Computed values

crystal; space group; functional; result; expt.
Na2Nd2TbTe2Se3; R3m; r2SCAN; "crystallographic density D_x 5.68 g/cc; decomposition energy ΔE_d (compound minus competing phases) 29 meV per atom; density of states at the Fermi level 0.15 per eV per atom"; -
Fe3Se; Pmmn, orthorhombic; r2SCAN; "crystallographic density D_x 6.49 g/cc; decomposition energy ΔE_d (compound minus competing phases) 102 meV per atom; atomization energy per atom 4.23 eV atom⁻¹; density of states at the Fermi level 0.52 per eV per atom"; -
ThSn3N; P4/nmm, tetragonal; r²SCAN+rVV10; "crystallographic density D_x 8.04 g/cc; atomization energy per atom 5.07 eV atom⁻¹; density of states at the Fermi level 0.269 per eV per atom"; -
La2Gd2Cu2MnO10; P2_1/c, monoclinic; r²SCAN+U; crystallographic density D_x 7.42 g/cc; -
HfBeSi; P6_3/mmc, hexagonal; PBEsol; "crystallographic density D_x 8.65 g/cc; decomposition energy ΔE_d (compound minus competing phases) -79 meV per atom; density of states at the Fermi level 0.13 per eV per atom"; -
LaCu2O4; C2/c; r²SCAN+U; "crystallographic density D_x 6.49 g/cc; decomposition energy ΔE_d (compound minus competing phases) -21 meV per atom"; -
cadmium polonide; F-43m, cubic; r²SCAN+rVV10; "crystallographic density D_x 7.08 g/cc; decomposition energy ΔE_d (compound minus competing phases) -185 meV per atom; atomization energy per atom 2.19 eV atom⁻¹"; density 7.2 g/cm³ (sphalerite)
bismuth titanate; I-43d, cubic; r2SCAN; "crystallographic density D_x 6.19 g/cc; decomposition energy ΔE_d (compound minus competing phases) 34 meV per atom; atomization energy per atom 5.27 eV atom⁻¹"; Bi4Ti3O12 (phase not stated): density 7.8 g/cm³ (single crystal, pycnometric)